At the r²SCAN level, diamond (Fd-3m) with Tl on 1.56% of the C sites (2.8×10²¹ cm⁻³) (periodic array of neutral dopants, at the undoped r2SCAN lattice, no spin-orbit coupling) (remark: not checked against measurements; the valence band edge is ill-defined) shows a calculated mean position of the second-lowest majority-spin-channel impurity band within the gap with respect to the valence-band top of 0.89 eV, a calculated E_min − E_VBM of the second-lowest majority-spin impurity band in the gap of 0.73 eV, a calculated E_max of the second-lowest majority-spin gap-state band above the VB edge of 1.20 eV, an occupation fraction of the 2nd-lowest majority-spin gap-state band of 100 %, a localisation on Tl of the next-to-lowest majority-spin impurity band in the gap of 24 % and a site-projected weight on the neighbors of Tl (second in-gap impurity band from the bottom, majority spin) of 36 %.
At the DD-PBE0 on HSE06 geometries level, a missing O atom paired with Zr replacing Hf in ferroelectric orthorhombic HfO2 (charge -1, spin 1/2, on the O site with 4 Hf at a mean 2.18 Å, about C1 symmetry, nucleus: Zr with 6 O at 2.10 to 2.42 Å, part of the defect and with the most spin) (remark: the electron may be partly the host's own) shows a Voronoi atomic spin population ρ of 0.376 electrons.
At the HSE06 level, a vacant O site near the interface of the ZrO2/SiO2 stack on the (001) face of Si (2.8 Å inside the amorphous ZrO2 layer from interface 3 (second SiO2/ZrO2 boundary), 4 Zr neighbours bonded) (remark: one site in one model; the glass itself may hold the carrier; the defect moves or rebonds away from this site; a lower structure may be missing; this method missed its lab check) shows a defect level (+2/0) above E_V of silicon of 0.77 eV, a CTL (+2/0) depth below the Si CBM of 0.36 eV, an E_t − E_v (+2/0), a-ZrO2 of 4.02 eV, an E_C − E_t (+2/0, a-ZrO2) of 1.04 eV, an E_t − E_v (+2/0), a-SiO2 of 4.62 eV and an E_C − E_t (+2/0, a-SiO2) of 2.85 eV.
At the harmonic transition-state theory on r2SCAN+rVV10//rev-vdW-DF2 level, the reaction Ru(cymene)(chd)* → Ru(chd)* + cymene* on Ru(10-11) (chd: 1,3-cyclohexadiene, cymene: p-cymene) (remark: the same calculation in rev-vdW-DF2 missed its lab check on barriers; the program warned about an electronic state; the path may rise further; only an estimate, as no saddle converged) shows a log10 of the forward rate coefficient in s⁻¹ at 200 °C of -1.7, a log10 of the forward rate coefficient in s⁻¹ at 300 °C of 0.8, a log10 of the forward rate coefficient in s⁻¹ at 400 °C of 2.6 and a log10 of the reaction probability per gas-surface collision at 300 °C of 0.0.